Calculated properties

- 9R Li in R-3m, (0001) surface plane: DFT (r2SCAN) E_vac − EF 3.2 eV [expt.: Li (bcc, Im-3m): work function = 2.9 eV (polycrystal, field emission)]
- Sc4SiTe3 in P2/c, (121) surface plane: r2SCAN+rVV10 E_vac − EF 3.5 eV
- Rh2In5 in P6_3/mmc, (10-10) surface plane: r2SCAN+rVV10 E_vac − EF 3.9 eV
- Nb3GaC2 in P6_3/mmc, (10-12) surface plane: DFT (r2SCAN) E_vac − EF 3.5 eV
- Sc5HfC4 in C2/m, (100) surface plane: DFT (r2SCAN) E_vac − EF 3.4 eV
- Sc4RhIn in F-43m, (110) surface plane: DFT (PBEsol) E_vac − EF 3.9 eV
- MnCo in Pm-3m, (210) surface plane: DFT (r2SCAN) E_vac − EF 4.0 eV
- Sc5S6 in C2/m, (10-1) surface plane: DFT (r2SCAN) E_vac − EF 3.2 eV
- Dy2Sc in P6_3/mmc, (10-10) surface plane: r2SCAN+rVV10 E_vac − EF 3.4 eV
- FePt2 in I4/mmm, (101) surface: DFT (r2SCAN) E_vac − EF 4.6 eV
- NbMo5 in Cmmm, (112) surface plane: r2SCAN+rVV10 E_vac − EF 3.9 eV
- CaBe2Ge2-type SmNi2As2, (100) surface plane, no spin: DFT (r2SCAN) E_vac − EF 4.1 eV
- PdGa2 in Fm-3m, (331) surface plane: DFT (r2SCAN) E_vac − EF 4.5 eV
- Ba2PdSn6 in P-3m1, (11-20) surface: DFT (r2SCAN) E_vac − EF 3.5 eV
- Ni6GaAs in P4/mmm, (001) surface plane: DFT (r2SCAN) E_vac − EF 4.3 eV
- Hf2NbAl in Cmcm, (041) surface plane: DFT (r2SCAN) E_vac − EF 3.9 eV
- SrPd3P2 in C2/m, (31-2) surface plane: DFT (r2SCAN) E_vac − EF 3.8 eV
- Pr2Ni in C2/m, (10-1) surface plane: DFT (r2SCAN) E_vac − EF 2.6 eV
- WCoB in Pnma, (013) surface, no spin: DFT (r2SCAN) E_vac − EF 4.8 eV
- ScTi4N4 in I4/m, (001) surface: DFT (r2SCAN) E_vac − EF 2.8 eV
- Ag6In in R-3, (21-31) surface: DFT (r2SCAN) E_vac − EF 4.3 eV
- La4AgTe3 in P2/c, (121) surface plane: r2SCAN+rVV10 E_vac − EF 3.0 eV
- Nb2Fe3Al in P6_3/mmc, (11-22) surface plane: DFT (r2SCAN) E_vac − EF 4.1 eV
- Pd4Cu5Sb in P-1, (02-1) surface plane: DFT (r2SCAN) E_vac − EF 4.8 eV
- Ni3InN in Pm-3m, (310) surface plane, no spin: DFT (r2SCAN) E_vac − EF 4.6 eV
- inverse perovskite Tm3InN, (211) surface plane: DFT (r2SCAN) E_vac − EF 3.0 eV
- YCuSi2 in C2/m, (110) surface: DFT (r2SCAN) E_vac − EF 3.0 eV
- Ti6Al2C in Fm-3m, (111) surface plane: DFT (r2SCAN) E_vac − EF 4.2 eV
- LiSc3Rh4 in R-3m, (01-18) surface: DFT (r2SCAN) E_vac − EF 3.9 eV
- Zr3Ge2 in P4/mbm, (211) surface plane: DFT (r2SCAN) E_vac − EF 3.7 eV
- Lu2Pd3Ga in P-3m1, (11-20) surface plane: DFT (r2SCAN) E_vac − EF 3.7 eV
- SrAu3In3 in Pmmn, (120) surface plane: DFT (r2SCAN) E_vac − EF 3.9 eV